Calculated properties

According to LDA, Ni2PtRhGe2 (space group P4mm) has a density of electronic states g(E) within roughly 0.2 eV on either side of the Fermi level of 0.434 states/eV per atom.